With r2SCAN meta-GGA, we obtain for a freestanding 0.57 nm (110) film of copper dialuminide (CuAl2) in I4/mcm (5-layer slab, Al-terminated on both sides, outermost Al–Al interlayer spacing 1.35 Å before relaxation, ordered O adlayer on the top surface at 4.9 atoms/nm², transport along [001] at 300 K) (remark: not checked against measurements) a conductance per unit width in the ballistic limit of 2.77 G₀/nm, a ballistic Landauer conductance per cross-sectional area G/A of 0.380 ×10¹⁵ S/m², a (G_bal/A)/(G_bal/A)_bulk of 0.341, a σ/σ_bulk in the constant relaxation time approximation with τ = τ_bulk of 0.222 and a fraction of the adsorbate-free film's ballistic conductance along the same lattice direction of 0.426. With RPBE on rescaled r2SCAN geometries, we obtain for a freestanding 3.1 nm (111) film of copper (Cu) in Fm-3m (15 monolayers, 300 K, transport along [1-21]) (remark: not checked against measurements) a ballistic conductance per width G/W at -0.2 eV relative to the Fermi level of 41.6 G₀/nm, a ballistic conductance per width G/W at -0.1 eV relative to the Fermi level of 42.0 G₀/nm, a ballistic conductance per width G/W at +0.1 eV relative to the Fermi level of 42.6 G₀/nm and a ballistic conductance per width G/W at +0.2 eV relative to the Fermi level of 42.7 G₀/nm. With RPBE on rescaled r2SCAN geometries, we obtain for a freestanding 1.84 nm (111) film of cobalt disilicide (CoSi2) in Fm-3m (18 atomic layers thick, terminated on each side by Si 0.77 Å above the next Co plane before relaxation, ordered top-side H adsorption at 8.2×10¹⁴ atoms/cm², [1-21] transport at 300 K) (remark: not checked against measurements) a ballistic conductance per width G/W at -0.2 eV relative to the Fermi level of 17.5 G₀/nm, a ballistic conductance per width G/W at -0.1 eV relative to the Fermi level of 16.0 G₀/nm, a ballistic conductance per width G/W at +0.1 eV relative to the Fermi level of 15.3 G₀/nm and a ballistic conductance per width G/W at +0.2 eV relative to the Fermi level of 14.2 G₀/nm. Calculations on a freestanding 0.54 nm (010) film of platinum silicide (PtSi) in Pnma (3 monolayers, 300 K, transport along [100]) with PBEsol on rescaled r2SCAN geometries (remark: not checked against measurements) yield a conductance per unit width in the ballistic limit of 3.65 G₀/nm, a ballistic Landauer conductance per cross-sectional area G/A of 0.525 ×10¹⁵ S/m², a (G_bal/A)/(G_bal/A)_bulk of 1.17 and a σ/σ_bulk in the constant relaxation time approximation with τ = τ_bulk of 0.762. Calculations on a freestanding 0.63 nm (110) film of ruthenium aluminide (RuAl) in Pm-3m (3 layers of atoms, upper face decorated with ordered hydrogen adatoms (7.9 nm⁻²), J ∥ [001], T = 300 K) with PBEsol on rescaled r2SCAN geometries (remark: not checked against measurements; functionals differ widely on its moments) yield a ballistic conductance per width G/W at -0.2 eV relative to the Fermi level of 8.89 G₀/nm, a ballistic conductance per width G/W at -0.1 eV relative to the Fermi level of 7.45 G₀/nm, a ballistic conductance per width G/W at +0.1 eV relative to the Fermi level of 9.20 G₀/nm and a ballistic conductance per width G/W at +0.2 eV relative to the Fermi level of 8.70 G₀/nm. Calculations on a freestanding 1.71 nm (001) film of tantalum phosphide (TaP) in I41md (12 atomic planes, different top and bottom terminations (top: Ta), 300 K, current flow in the better-conducting in-plane ⟨100⟩ direction) with r2SCAN meta-GGA (remark: not checked against measurements; magnetic here, unlike the bulk, perhaps spuriously; functionals differ widely on its moments) yield a ballistic conductance per width G/W at -0.2 eV relative to the Fermi level of 9.55 G₀/nm, a ballistic conductance per width G/W at -0.1 eV relative to the Fermi level of 8.17 G₀/nm, a ballistic conductance per width G/W at +0.1 eV relative to the Fermi level of 5.92 G₀/nm and a ballistic conductance per width G/W at +0.2 eV relative to the Fermi level of 5.26 G₀/nm. Calculations on a freestanding 0.48 nm (111) film of gold (Au) in Fm-3m (2 monolayers, 300 K, transport along [1-21]) with PBEsol on rescaled r2SCAN geometries (remark: not checked against measurements) yield a ballistic conductance per width G/W at -0.2 eV relative to the Fermi level of 5.31 G₀/nm, a ballistic conductance per width G/W at -0.1 eV relative to the Fermi level of 5.62 G₀/nm, a ballistic conductance per width G/W at +0.1 eV relative to the Fermi level of 5.79 G₀/nm and a ballistic conductance per width G/W at +0.2 eV relative to the Fermi level of 5.62 G₀/nm. With PBEsol + non-self-consistent spin-orbit coupling on rescaled r2SCAN geometries, we obtain for a freestanding 0.77 nm (100) film of iridium (Ir) in Fm-3m (4 layers of atoms, upper face decorated with ordered fluorine adatoms (6.7 nm⁻²), J ∥ [011], T = 300 K) (remark: not checked against measurements) a ballistic conductance per width G/W at -0.2 eV relative to the Fermi level of 13.1 G₀/nm, a ballistic conductance per width G/W at -0.1 eV relative to the Fermi level of 12.6 G₀/nm, a ballistic conductance per width G/W at +0.1 eV relative to the Fermi level of 12.5 G₀/nm and a ballistic conductance per width G/W at +0.2 eV relative to the Fermi level of 11.7 G₀/nm. Calculations on a freestanding 1.49 nm (0001) film of ruthenium (Ru) in P63/mmc (7 monolayers, 300 K, transport along [1-100]) with RPBE on rescaled r2SCAN geometries (remark: not checked against measurements) yield a conductance per unit width in the ballistic limit of 30.0 G₀/nm, a ballistic Landauer conductance per cross-sectional area G/A of 1.54 ×10¹⁵ S/m², a (G_bal/A)/(G_bal/A)_bulk of 1.11 and a σ/σ_bulk in the constant relaxation time approximation with τ = τ_bulk of 0.908. With r2SCAN meta-GGA, we obtain for a freestanding 0.79 nm (101) film of titanium trialuminide (Al3Ti) in I4/mmm (D022 structure, 9 atomic layers, both faces Al-terminated and cut 0.87 Å above the next Al layer, 300 K, current along [010]) (remark: not checked against measurements) a conductance per unit width in the ballistic limit of 4.18 G₀/nm, a ballistic Landauer conductance per cross-sectional area G/A of 0.413 ×10¹⁵ S/m², a (G_bal/A)/(G_bal/A)_bulk of 0.749 and a σ/σ_bulk in the constant relaxation time approximation with τ = τ_bulk of 0.567. With RPBE on rescaled r2SCAN geometries, we obtain for a freestanding 0.9 nm (0001) film of palladium silicide (Pd2Si) in P-62m ([11-20] transport at 300 K, slab of 5 atomic layers, each face cut at a mixed Pd–Si layer 1.75 Å above the next such layer) (remark: not checked against measurements) a ballistic conductance per width G/W at -0.2 eV relative to the Fermi level of 4.82 G₀/nm, a ballistic conductance per width G/W at -0.1 eV relative to the Fermi level of 3.23 G₀/nm, a ballistic conductance per width G/W at +0.1 eV relative to the Fermi level of 4.49 G₀/nm and a ballistic conductance per width G/W at +0.2 eV relative to the Fermi level of 5.18 G₀/nm. With RPBE on rescaled r2SCAN geometries, we obtain for a freestanding 0.24 nm (100) film of AlPt in P213 (2-atomic-layer slab, Al/Pt termination on both sides, each cleaved 0.92 Å above the next Al/Pt layer, in-plane current along the more conductive <100> direction at 300 K) (remark: not checked against measurements) a ballistic conductance per width G/W at -0.2 eV relative to the Fermi level of 3.96 G₀/nm, a ballistic conductance per width G/W at -0.1 eV relative to the Fermi level of 4.09 G₀/nm, a ballistic conductance per width G/W at +0.1 eV relative to the Fermi level of 3.53 G₀/nm and a ballistic conductance per width G/W at +0.2 eV relative to the Fermi level of 3.36 G₀/nm. With RPBE on rescaled r2SCAN geometries, we obtain for a freestanding 3.04 nm (110) film of nickel monoaluminide (NiAl) in Pm-3m (15 layers of atoms, upper face decorated with ordered oxygen adatoms (8.6 nm⁻²), J ∥ [1-10], T = 300 K) (remark: not checked against measurements) a ballistic conductance per width G/W at -0.2 eV relative to the Fermi level of 22.8 G₀/nm, a ballistic conductance per width G/W at -0.1 eV relative to the Fermi level of 23.4 G₀/nm, a ballistic conductance per width G/W at +0.1 eV relative to the Fermi level of 24.9 G₀/nm and a ballistic conductance per width G/W at +0.2 eV relative to the Fermi level of 24.7 G₀/nm. Calculations on a freestanding 0.71 nm (10-10) film of osmium (Os) in P63/mmc (6 atomic planes, top and bottom Os-terminated and truncated 0.79 Å above the next plane, [1-210] transport at 300 K) with PBEsol + non-self-consistent spin-orbit coupling on rescaled r2SCAN geometries (remark: not checked against measurements; functionals differ widely on its moments) yield a conductance per unit width in the ballistic limit of 13.2 G₀/nm, a ballistic Landauer conductance per cross-sectional area G/A of 1.44 ×10¹⁵ S/m², a (G_bal/A)/(G_bal/A)_bulk of 1.28 and a σ/σ_bulk in the constant relaxation time approximation with τ = τ_bulk of 0.755. With RPBE on rescaled r2SCAN geometries, we obtain for a freestanding 1.83 nm (110) film of aluminum (Al) in Fm-3m (13 monolayers, 300 K, transport along [1-10]) (remark: not checked against measurements) a conductance per unit width in the ballistic limit of 32.6 G₀/nm, a ballistic Landauer conductance per cross-sectional area G/A of 1.35 ×10¹⁵ S/m², a (G_bal/A)/(G_bal/A)_bulk of 0.939 and a σ/σ_bulk in the constant relaxation time approximation with τ = τ_bulk of 0.825. Calculations on a freestanding 0.95 nm (100) film of rhodium (Rh) in Fm-3m (5 monolayers, 300 K, transport along [001]) with RPBE on rescaled r2SCAN geometries (remark: not checked against measurements) yield a ballistic conductance per width G/W at -0.2 eV relative to the Fermi level of 23.9 G₀/nm, a ballistic conductance per width G/W at -0.1 eV relative to the Fermi level of 23.3 G₀/nm, a ballistic conductance per width G/W at +0.1 eV relative to the Fermi level of 24.3 G₀/nm and a ballistic conductance per width G/W at +0.2 eV relative to the Fermi level of 23.9 G₀/nm. With RPBE on rescaled r2SCAN geometries, we obtain for a free-standing 1.18 nm thick (111) film of Al3Sc in Pm-3m (5 atomic layers, 300 K, current along [1-21]) (remark: not checked against measurements) a ballistic conductance per width G/W at -0.2 eV relative to the Fermi level of 6.75 G₀/nm, a ballistic conductance per width G/W at -0.1 eV relative to the Fermi level of 5.04 G₀/nm, a ballistic conductance per width G/W at +0.1 eV relative to the Fermi level of 5.77 G₀/nm and a ballistic conductance per width G/W at +0.2 eV relative to the Fermi level of 6.46 G₀/nm. With PBEsol on rescaled r2SCAN geometries, we obtain for a freestanding 0.91 nm (110) film of molybdenum disilicide (MoSi2) in I4/mmm (4 monolayers, 300 K, transport along [1-1-1]) (remark: not checked against measurements) a ballistic conductance per width G/W at -0.2 eV relative to the Fermi level of 6.76 G₀/nm, a ballistic conductance per width G/W at -0.1 eV relative to the Fermi level of 5.88 G₀/nm, a ballistic conductance per width G/W at +0.1 eV relative to the Fermi level of 4.65 G₀/nm and a ballistic conductance per width G/W at +0.2 eV relative to the Fermi level of 5.26 G₀/nm. Calculations on a freestanding 1.4 nm (110) film of cobalt aluminide (CoAl) in Pm-3m (7 monolayers, 300 K, transport along [1-10]) with DFT (PBEsol) (remark: not checked against measurements) yield a conductance per unit width in the ballistic limit of 7.02 G₀/nm, a ballistic Landauer conductance per cross-sectional area G/A of 0.389 ×10¹⁵ S/m², a (G_bal/A)/(G_bal/A)_bulk of 0.893 and a σ/σ_bulk in the constant relaxation time approximation with τ = τ_bulk of 0.761. With RPBE on rescaled r2SCAN geometries, we obtain for a freestanding 3.04 nm (110) film of tantalum (Ta) in Im-3m (13 monolayers, 300 K, transport along [1-1-1]) (remark: not checked against measurements; a lower magnetic state may have been missed) a ballistic conductance per width G/W at -0.2 eV relative to the Fermi level of 60.2 G₀/nm, a ballistic conductance per width G/W at -0.1 eV relative to the Fermi level of 57.8 G₀/nm, a ballistic conductance per width G/W at +0.1 eV relative to the Fermi level of 51.2 G₀/nm and a ballistic conductance per width G/W at +0.2 eV relative to the Fermi level of 48.8 G₀/nm. With PBEsol + non-self-consistent spin-orbit coupling on rescaled r2SCAN geometries, we obtain for a freestanding 0.64 nm (001) film of rhodium silicide (RhSi) in Pnma (8 atomic planes, Si termination top and bottom, bulk-truncated d12(Si–Rh) = 0.93 Å, 300 K, I ∥ [010]) (remark: not checked against measurements) a ballistic conductance per width G/W at -0.2 eV relative to the Fermi level of 6.20 G₀/nm, a ballistic conductance per width G/W at -0.1 eV relative to the Fermi level of 6.03 G₀/nm, a ballistic conductance per width G/W at +0.1 eV relative to the Fermi level of 3.91 G₀/nm and a ballistic conductance per width G/W at +0.2 eV relative to the Fermi level of 5.18 G₀/nm. Calculations on a freestanding 0.62 nm (111) film of nickel disilicide (NiSi2) in Fm-3m (6 atomic planes, Si termination top and bottom, bulk-truncated d12(Si–Ni) = 0.78 Å, 300 K, I ∥ [10-1]) with r2SCAN meta-GGA (remark: not checked against measurements; a slightly lower magnetic state may exist) yield a conductance per unit width in the ballistic limit of 5.06 G₀/nm, a ballistic Landauer conductance per cross-sectional area G/A of 0.631 ×10¹⁵ S/m², a (G_bal/A)/(G_bal/A)_bulk of 1.14 and a σ/σ_bulk in the constant relaxation time approximation with τ = τ_bulk of 1.02. With r2SCAN meta-GGA, we obtain for a freestanding 0.42 nm (110) film of titanium aluminide (TiAl) in P4/mmm (indices of the four-atom cell, 3 atomic layers, both faces Al-terminated, 300 K, current along [001]) (remark: not checked against measurements) a conductance per unit width in the ballistic limit of 2.98 G₀/nm, a ballistic Landauer conductance per cross-sectional area G/A of 0.547 ×10¹⁵ S/m², a (G_bal/A)/(G_bal/A)_bulk of 0.769 and a σ/σ_bulk in the constant relaxation time approximation with τ = τ_bulk of 0.673. Calculations on a freestanding 0.49 nm (11-20) film of molybdenum phosphide (MoP) in P-6m2 (3 monolayers, 300 K, transport along [1-100]) with PBEsol + non-self-consistent spin-orbit coupling on rescaled r2SCAN geometries (remark: not checked against measurements) yield a ballistic conductance per width G/W at -0.2 eV relative to the Fermi level of 2.30 G₀/nm, a ballistic conductance per width G/W at -0.1 eV relative to the Fermi level of 2.01 G₀/nm, a ballistic conductance per width G/W at +0.1 eV relative to the Fermi level of 2.36 G₀/nm and a ballistic conductance per width G/W at +0.2 eV relative to the Fermi level of 2.07 G₀/nm.